DFT results

BaHfS3 (C2/m, #12); r²SCAN+rVV10; electric field gradient (EFG) V_zz at barium nuclei: 5.24 ×10²¹ V/m²; Ba quadrupolar asymmetry parameter η_Q: 0.58; abs(C_Q) for Ba: 29.9 MHz; highest Ba NQR frequency: 15.7 MHz